Computed values

MnFeO4 (space group #13) by r2SCAN+U → stiffness matrix element C11 274 GPa, stiffness matrix element C12 157 GPa, stiffness matrix element C13 142 GPa, stiffness matrix element C22 324 GPa, stiffness matrix element C23 140 GPa, stiffness matrix element C33 374 GPa
MgCoO(PO4) (space group #2) by r2SCAN+U → stiffness matrix element C44 82.3 GPa, stiffness matrix element C55 75.5 GPa, stiffness matrix element C66 63.3 GPa, stiffness matrix element C14 4.9 GPa, stiffness matrix element C15 -7.8 GPa, stiffness matrix element C16 -13.5 GPa
Ti2CuB2 (space group #65) by DFT-r2SCAN → stiffness matrix element C11 456 GPa, stiffness matrix element C12 77.2 GPa, stiffness matrix element C13 112 GPa, stiffness matrix element C22 323 GPa, stiffness matrix element C23 140 GPa, stiffness matrix element C33 336 GPa
Mg2Pt2Zn (space group Immm) by DFT-r2SCAN → stiffness matrix element C44 28.3 GPa, stiffness matrix element C55 32.0 GPa, stiffness matrix element C66 57.6 GPa
LaPaN2Te (space group #107) by DFT-r2SCAN → stiffness matrix element C11 208 GPa, stiffness matrix element C12 47.6 GPa, stiffness matrix element C13 44.8 GPa, stiffness matrix element C33 115 GPa, stiffness matrix element C44 16.7 GPa, stiffness matrix element C66 81.4 GPa
LaScPd5Si2 (space group #123) by DFT-r2SCAN → stiffness matrix element C11 172 GPa, stiffness matrix element C12 106 GPa, stiffness matrix element C13 109 GPa, stiffness matrix element C33 193 GPa, stiffness matrix element C44 49.9 GPa, stiffness matrix element C66 42.2 GPa
FeCo5Ga4 (space group #123) by DFT-r2SCAN → stiffness matrix element C11 260 GPa, stiffness matrix element C12 152 GPa, stiffness matrix element C13 139 GPa, stiffness matrix element C33 295 GPa, stiffness matrix element C44 122 GPa, stiffness matrix element C66 138 GPa
LiSrBO3 (space group #14) by DFT-r2SCAN → stiffness matrix element C46 14.2 GPa
Zr5O2N5 (space group #8) by DFT-r2SCAN → stiffness matrix element C46 -2.5 GPa
Sr5BiAs2 (space group I4/mcm) by r2SCAN+rVV10 → stiffness matrix element C11 72.0 GPa, stiffness matrix element C12 20.0 GPa, stiffness matrix element C13 17.7 GPa, stiffness matrix element C33 57.6 GPa, stiffness matrix element C44 24.7 GPa, stiffness matrix element C66 32.7 GPa
KPu2F8 (space group #12) by DFT-r2SCAN → stiffness matrix element C44 10.5 GPa, stiffness matrix element C55 28.6 GPa, stiffness matrix element C66 11.2 GPa, stiffness matrix element C15 -3.2 GPa, stiffness matrix element C25 -11.0 GPa, stiffness matrix element C35 -22.9 GPa
GeSbP (space group #6) by r2SCAN+rVV10 → stiffness matrix element C11 78.1 GPa, stiffness matrix element C12 11.9 GPa, stiffness matrix element C13 14.8 GPa, stiffness matrix element C22 120 GPa, stiffness matrix element C23 19.8 GPa, stiffness matrix element C33 61.1 GPa